When amorphous Si-P-Zr-O (cation ratio Si:P:Zr = 55:30:15) is calculated with r²SCAN+rVV10 (remark: a learned potential made the glass), the volumetric mass density is 2.667 g/cc, the E is 70.6 GPa, the cation coordination number (mean) is 4.27, the average bond length d_avg is 1.687 Å and the per-atom formation energy is -2.85 eV/atom.

We ran r²SCAN with HSE06's shift on amorphous Ge18As12Se45S25 (remark: a learned potential made the glass) and found that its index of refraction (n) for 1550 nm light is 2.375.